First-principles data

GGA-PBEsol run on W substituting for Ru at the Σ5 (310)[001] symmetric tilt grain boundary in RuAl with the CsCl structure, solute coverage of one atom per 0.84 nm² (remark: not checked against measurements) finished: min E_seg vs. substitutional solute in bulk RuAl (E_seg < 0: segregation favored) = -1.29 eV